Calculated properties

When an O atom (bonded to 2 In and 1 Zn; to 3 In and 1 Zn without the defect; 2.35 Å from the defect) at an O vacancy (charge +2; the missing O was bonded to 2 In and 2 Zn; nearest metals In at 2.0 Å, Zn at 2.2 Å, Zn at 2.3 Å, Ga at 3.4 Å and Ga at 3.8 Å) in low-density a-InGaZnO$_{4}$ model with ρ = 5.24 g·cm⁻³ is calculated with HSE06 on r²SCAN geometries (remark: such values missed their lab check; a learned potential made the glass; includes a lasting rearrangement of the glass), the oxygen-17 quadrupolar coupling C_Q is 3.75 MHz.